First-principles data

formula & space group & method & mean distance from Ti to its 6 nearest neighbours [Å] \\
\hline
TiMoSe$_{2}$Te$_{2}$ & C2/m & r2SCAN+D3(BJ) & 2.659 \\